At the rev-vdW-DF2 level, a (100)-oriented surface of rubidium palladium telluride Rb2PdTe2 in Immm (7.9 Å film) shows a calculated band gap of 0.00 eV.

According to r2SCAN meta-GGA, Al5As3Ga6InSb9 in Cm has a volume of 27.9 Å³/atom.

At the MACE-MPA-0 (machine-learned potential) level, the cobalt magnesium zinc oxide CoMg3ZnO5 in Imm2 shows a volume of 9.9 Å³/atom.

At the DFT (PBEsol) level, Al3AsP2 (100) in I-4m2 (9.9 Å film) (remark: doubtful: it includes the strain energy of another functional's geometry) shows a surface energy of 0.92 J/m2.

At the PBEsol+U level, a (001)-oriented surface of titanium oxide TiO2 in Pnma (18.1 Å film) (remark: doubtful: it includes the strain energy of another functional's geometry) shows a surface energy of 0.84 J/m2. Experiment gives TiO2 (rutile, P42/mnm) a mean surface energy of 2.2 J/m² (surface enthalpy).

At the DFT (PBEsol) level, an arsenic substitutional on germanium (AsGe) (site 2 of 6) in ordered Ge0.75Si0.25 in P3m1 (4.17% As) shows a lattice constant a of 3.977 Å, a lattice constant c of 12.99 Å, a mean distance from the doped site to its 4 nearest neighbours of 2.498 Å and a change in volume per atom of 0.417 %.

According to PBE+U, the indium copper oxide InCu3O2 in P2 has a calculated band gap of 0.00 eV.

At the DFT-LDA level, the indium aluminum arsenide In2AlAs3 in P3m1 (remark: doubtful: it includes the strain energy of another functional's geometry) shows a formation energy of -0.25 eV/atom.

According to PBE+D3(BJ), a sheet of 1T-SnSe2 in P-3m1 (3 layers) has a calculated band gap of 0.64 eV. Measurements on bulk SnSe2 (CdI2 type (C6), P-3m1) find a band gap of 1.0 eV (indirect).

According to PBE+D3(BJ), an ultrathin sheet of tantalum telluride TaTe2 in P6_3/mmc (2 layers) has a work function of 4.97 eV.

According to DFT-LDA, the lithium platinum palladium boride Li4Pt3Pd3B2 in P2_1 has a density of states within about 0.4 eV of the Fermi level of 0.313 states/eV per atom.

At the DFT (PBEsol) level, AsI2KSr2 (11-20) in P-6m2 (6.7 Å film) shows a surface energy of 0.44 J/m2.